DFT results

formula & space group & system & theory & remark & electronic DOS in a window of about ±0.2 eV centered on the Fermi energy [states/eV per atom] \\
\hline
Ti$_{3}$V(1 1 0) surface & Cmcm & 10.8-Å-thick slab & SCAN+rVV10 & - & 1.273 \\
BaPtAuBi$_{2}$ & - & (100) film, thickness ≈ 10 Å, indices referred to the ordered cell & r2SCAN & - & 0.449 \\
NiCuAl(0 1 0) surface & Cmcm & 17.6-Å-thick slab & r2SCAN & - & 0.409 \\
Mg$_{3}$Ir$_{2}$Ag(1 1 0) surface & P4/mmm & 6.7-Å-thick slab & MS-PBEl & - & 0.767 \\
TiV2C2 & R-3m & - & HSE03 & - & 0.263 \\
Mg$_{3}$ZnAl$_{3}$Ge$_{2}$(10$\bar{1}$0) surface & P$\bar{6}$2m & 5.8-Å-thick slab & r2SCAN & - & 0.514 \\
TaPt$_{4}$(0 0 1) surface & I4/m & 11.7-Å-thick slab & HSE06 & - & 0.499 \\
Sc$_{4}$InSnC$_{2}$(11$\bar{2}$0) surface & P$\bar{6}$m2 & 8.3-Å-thick slab & r²SCAN+SOC & - & 0.422 \\
AgPS & Pnma & (100) surface, 17.7 Å film & LDA & - & 0.066 \\
LaZn$_{4}$(1 1 0) surface & Cmcm & 21.3-Å-thick slab & PBEsol & doubtful & 0.637 \\
Pt$_{3}$CuAl$_{2}$(1 1 0) surface & P4/mmm & 8.0-Å-thick slab & PBEsol & - & 0.383 \\
La$_{2}$PtPd & - & (11-20) film, ~8 Å slab cut parallel to the {110} planes of the cubic parent structure & r2SCAN & - & 0.728 \\